Computed values

compound; theory; remark; theoretical Tauc gap [eV]; RI at 633 nm
amorphous silicon calcium magnesium boron oxynitride (Ca/(Si+Ca+Mg+B) = 0.18, Mg/(Si+Ca+Mg+B) = 0.18, B/(Si+Ca+Mg+B) = 0.09, N/(N+O) = 0.3); r2SCAN with HSE06's shift; a learned potential made the glass; 5.23; 1.719